Simulation summary

formula	system	theory	shortest bond from adsorbate B to surface N [Å]	shortest hydrogen bond (N-H···Cl, from the surface's H to the acceptor) [Å]	largest change in B-Cl bond length on adsorption [Å]
BCl₃(ads) on β-Si₃N₄(101̄0), surface termination 4.5 NH₂/nm² + 4.5 NH/nm²	not dissociated, surface concentration 0.76E14 cm-2	r2SCAN+rVV10	1.58	2.41	0.131